Simulation summary

1. InGaZnO4 in P2/m, S on O's site, with its cations ordered, on the O site with 2 Ga + 2 Zn neighbours at a mean 2.03 Å, net spin 0 μB at charge +2 and 1 μB at charge +1, in a metastable form at charge +2: HISS (remark: one charge is never the lowest (negative U); a lower electronic state was found; one vibration describes it poorly; from an extrapolated curve; such values missed their lab check) Huang–Rhys factor in charge state +1, starting from the geometry of charge state +2 140
2. alpha-quartz SiO<sub>2</sub>, tin substitutional on silicon (Sn<sub>Si</sub>), net spin moment: 0 μB for charge 0, 1 μB for charge -1: DD-r²SCAN (remark: the same atoms are lower as another defect; one vibration describes it poorly; such values missed their lab check) Huang–Rhys factor in charge state 0, starting from the geometry of charge state -1 94, effective phonon energy ħΩ in charge state 0, along the 0/-1 configuration coordinate 22 meV, Huang–Rhys factor in charge state -1, starting from the geometry of charge state 0 58, effective phonon energy ħΩ in charge state -1, along the 0/-1 configuration coordinate 27 meV, 0 K emission peak width (FWHM) for capture of a VBM hole by the -1 charge state 0.65 eV
3. monoclinic HfO<sub>2</sub> in P2<sub>1</sub>/c, interstitial boron (B<sub>i</sub>), net spin moment: 1 μB for charge 0, 0 μB for charge -1: r2SCAN (remark: one charge is never the lowest (negative U); one vibration describes it poorly; such values missed their lab check) Huang–Rhys factor in charge state 0, starting from the geometry of charge state -1 25, effective phonon energy ħΩ in charge state 0, along the 0/-1 configuration coordinate 51 meV, Huang–Rhys factor in charge state -1, starting from the geometry of charge state 0 31, effective phonon energy ħΩ in charge state -1, along the 0/-1 configuration coordinate 28 meV
4. GaN, vacancy–hydrogen defect pair (V<sub>N</sub>–H<sub>i</sub>), net spin moment: 0 μB for charge +2, 1 μB for charge +1: HSE06 (remark: one charge is never the lowest (negative U); one vibration describes it poorly; such values missed their lab check) Huang–Rhys factor in charge state +2, starting from the geometry of charge state +1 35, effective phonon energy ħΩ in charge state +2, along the +2/+1 configuration coordinate 33 meV, effective phonon energy ħΩ in charge state +1, along the +2/+1 configuration coordinate 41 meV, 0 K emission peak width (FWHM) for capture of a VBM hole by the +1 charge state 0.49 eV